First-principles data

r²SCAN run on monoclinic ZrO₂, point defect Feᵢ (remark: a lower state may be missing) finished: Fe local moment for q = +3 (PAW sphere) = 2.67 Bohr magnetons, Fe local moment for q = 0 (PAW sphere) = 2.48 Bohr magnetons, Fe local moment for q = -1 (PAW sphere) = 1.56 Bohr magnetons
r²SCAN run on anatase TiO₂, point defect Fe(Ti) finished: Fe local moment for q = -1 (PAW sphere) = 4.08 Bohr magnetons, Fe local moment for q = -2 (PAW sphere) = 3.83 Bohr magnetons